First-principles data

At the PBEsol ΔSCF on r2SCAN geometries level, an O atom (bonded to 1 Ti at 2.25 Å and 4 Hf at 2.27 to 2.50 Å; 2.2 Å into the monoclinic HfO2(010) from the electrode's outer plane) in a stack of TiN(001)/m-HfO2(010)/TiN(001) stack (remark: atoms' shifts narrowly missed their lab check; one small model of the interface; the stack has a lower, rebuilt form; the oxide's binding energies are probably too high) shows an O 1s BE (vs. E_F, calibrated to one measured line) of 531.46 eV. According to r2SCAN meta-GGA, a Ru_i center in 4H-SiC (P6_3mc) (in its lowest form at each charge) (remark: not checked against measurements) has a relaxation volume of the defect with charge +1, electron chemical potential at the VBM of 13.5 Å^3, a defect relaxation volume in charge state +1 at E_F = E_CBM of 13.8 Å^3, a gradient of formation energy against tensile biaxial strain, (001) plane, charge +1, p-type limit (E_F at VBM) of -439 meV/%, a dE_f/dε for uniaxial stress ∥ [100] (ε > 0 in tension, q = +1, E_F = E_VBM, min. over orientations) of -190 meV/% and a strain coefficient of the formation energy (tension positive) for uniaxial loading along [100] with free lateral relaxation, most positive over orientations, charge +1, Fermi level at E_V of -146 meV/%. According to TASK, a Si dangling bond (backed by three Si, a centre of the Pb family) near the interface of Si4O5N2 layer on Si(001) (0.9 Å into the Si from interface 1) (remark: one site in one model; the same calculation in HSE06 failed its lab check) has an effective correlation energy U_eff at charge state 0 of 1.29 eV. At the ωB97M-V/SMD//B3LYP-D4 level, the aqueous cleavage of the Si-N bond of SiCl(OH)2-NHSiH3 (a cluster model of nitride with leftover Cl) by acid hydrolysis with H3O⁺ (3 further explicit waters, etchant at 1 mol/L, associative path) (remark: this method missed its lab check; ωB97M-V's Si-N barriers are far below those from measured etch rates) shows a gas-phase electronic term ΔE‡_gas of the Gibbs energy of activation at 25 °C of -73.3 kJ/mol, a contribution of implicit solvation to the free energy of activation at 25 °C of 52.0 kJ/mol, a zero-point correction to the Gibbs free energy barrier at 25 °C of 17.5 kJ/mol, a thermal enthalpy part of the Gibbs energy barrier at 25 °C of -3.6 kJ/mol and an entropic contribution (−TΔS‡) to the Gibbs free energy of activation at 25 °C of 61.5 kJ/mol. At the rev-vdW-DF2 level, dissociation of adsorbed HCN into CH* and N* on Si-terminated t-MoSi2(112) (tetragonal) (remark: the surface itself rearranges) shows a length of the breaking C-N bond in the transition state of 2.15 angstrom, a magnitude of the TS imaginary frequency with the slab atoms held fixed of 278 1/cm, a q_Bader(ads) at the TS of -2.74 e and a ΔZPE‡ (forward) of -0.07 eV. At the r2SCAN+SOC level, hexagonal Rh7B3 (P6_3mc) (r2SCAN structure) shows an average carrier speed at the Fermi level of 1.62 ×10⁵ m/s. According to ωB97X-D3(BJ), gaseous SiCl3(dmae)⁺ (doublet, cation of: trichloro(2-dimethylaminoethoxy)silane) has a Hirshfeld spin population on the 2-dimethylaminoethoxo ligand of 1. According to r2SCAN+rVV10, polar orthorhombic (space group No. 29) ZrO2 co-substituted with Al (6.25% of cation sites) and Y (6.25% of cation sites) plus compensating O-site vacancies (3.12% of O sites) (stress-free, one quasi-random Zr28Al2Y2O62 cell, uniform polarization reversal through the tetragonal structure) (remark: not checked against measurements; a more distorted form of the stress-free polar phase is lower; the tetragonal structure is distorted; the reversed state isn't stable) has a barrier to reach the tetragonal phase of 14.8 meV per formula unit. At the r2SCAN+rVV10 level, an isolated slab with 2 metal-atom layers built from bulk P21/c Hf0.5Zr0.5O2 in the (111) orientation (Hf and Zr in alternate planes, bare) (remark: not checked against measurements) shows a surface energy (mean of both faces) of 1.60 J/m^2, an energy above the bulk monoclinic (P21/c) polymorph of 1221.2 meV per cation and a magnitude of the vacuum potential step across the slab of 0.02 eV. At the GGA-PBEsol level, TiO2 in its rutile form ((110) film at 0% biaxial strain, space group I212121) (remark: not checked against measurements; its symmetry isn't settled; a negative frequency is imaginary) shows a lowest non-acoustic phonon frequency at the gamma point (24-atom cell, LO-TO splitting omitted) of -7 1/cm and a maximum zone-center optical frequency ω_max for the 24-atom cell excluding LO-TO splitting of 795 1/cm. At the PBEsol ΔSCF on r2SCAN+rVV10 geometries level, an F atom (bonded to 3 Mo of the surface; one of 3 alike) of the adsorbed product of the step WF4* → WF3* + F* (earlier: WF6 dissociates at its bond to F, then the fragment gives F to the face) on uncovered (110) face of molybdenum (coverage 0.89 per nm²) (remark: its lab check passed, but had no case like this; the product may have lower forms) shows a F 1s BE (vs. E_F, one-point calibration to experiment) of 684.67 eV. According to r2SCAN meta-GGA, interstitial H (charge +1) in amorphous ternary oxide containing indium and zinc in a mole ratio of 1 to 2 (remark: not checked against measurements; a learned potential made the glass; without the cell's charged background, about 0.2 eV higher per unit of positive charge; with the core hole its sign may differ; some sites aren't minima in HSE06; some sites include a lasting rearrangement of the glass) has an initial-state O 1s ⟨E_B(with defect) − E_B(without defect)⟩ over the same non-OH O atoms within 4 Å of the defect (average of 8 sites) of 0.11 eV, an initial-state O 1s ⟨E_B(with defect) − E_B(without defect)⟩ over the same non-OH O atoms within 4 Å of the defect (minimum of 8 sites) of -0.02 eV and an initial-state O 1s core-level shift (CLS) in binding energy, averaged over non-OH O within a 4 Å radius of the defect versus the same atoms in the pristine host, highest among 8 defect sites of 0.16 eV.